At the ωB97X-D3(BJ) level, gaseous W(CO)5(NMe3) (name: pentacarbonyl(trimethylamine)tungsten) shows a largest angle subtended at W by C and N of 178 deg.